Sn2S3Te (space group No. 1), Te-site Cl (Cl_Te) (site 1 of 2), sublattice concentration 1/4 / DFT-LDA (remark: doubtful: it includes the strain energy of another functional's geometry) / substitutional energy: -1.50 eV
Hf4SiP (space group No. 124), Hf-site Zr (Zr_Hf), sublattice concentration 1/16 / r2SCAN meta-GGA / substitutional energy: -0.10 eV
Ti2WNi (space group No. 225), Ti-site Mo (Mo_Ti), sublattice concentration 1/16 / HSE06 hybrid DFT / substitutional energy: 0.71 eV
Sn2STe (space group No. 26), Te-site Cl (Cl_Te), sublattice concentration 1/8 / DFT (PBEsol) / substitutional energy: -0.48 eV
AuGa2Se4 (space group No. 111), Ga-site Fe (Fe_Ga), sublattice concentration 1/8 / HSE06 hybrid DFT / substitutional energy: 2.30 eV
Cs3Ag2Cl3Br2 (space group Fmmm), I substituting for Cl (next to 6 Cs), 1 in 9 / MACE-MPA-0+D3(BJ) (machine-learned potential) / substitutional energy: 0.56 eV
La3RhPt2In3 (space group No. 157), In-site Sn (Sn_In), sublattice concentration 1/9 / SevenNet-0 (machine-learned potential) / substitutional energy: -0.50 eV
Heusler FeCo2Ge, Ge-site Si (Si_Ge), sublattice concentration 1/8 / N12 (remark: doubtful: it includes the strain energy of another functional's geometry) / substitutional energy: -0.68 eV
VSn3S4Te4 (space group No. 156), S-site Sb (Sb_S) (site 4 of 4), sublattice concentration 1/12 / r2SCAN+D3(BJ) (remark: doubtful: it includes the strain energy of another functional's geometry) / substitutional energy: 2.31 eV
Na2ScSbTe4 (space group No. 10), Sb-site Sn (Sn_Sb), sublattice concentration 1/4 / PET-OMat-S (machine-learned potential) / substitutional energy: -0.23 eV
TiSi2 (titanium disilicide) (space group No. 153), Ti-site Ni (Ni_Ti), sublattice concentration 1/9 / r2SCAN meta-GGA / substitutional energy: 1.98 eV
kesterite copper zinc germanium sulfide, Cu-site Ta (Ta_Cu) (site 1 of 2), sublattice concentration 1/10 / AM05 (remark: doubtful: it includes the strain energy of another functional's geometry) / substitutional energy: 1.70 eV